Computed values

We ran PBEsol ΔSCF on r2SCAN+rVV10 geometries on a surface Ru atom (bonded to 9 Ru, and to Ti and Br of the adsorbate; level with the adsorbate-free surface's top heavy atom; one of 4 alike) beside intact adsorbed TiBr4 on clean Ru(0001) (adsorbed at an areal density of 0.99/nm²) (remark: its lab check passed, but had no case like this; partly dissociated, with a bond stretched by over 18%) and found that its binding energy of the Ru 3d5/2 photoemission line (zero at the Fermi level, calibrated using one measured line) is 279.76 eV and its Ru 3d5/2 chemical shift referenced to the substrate's own Ru 3d5/2 line is -0.23 eV.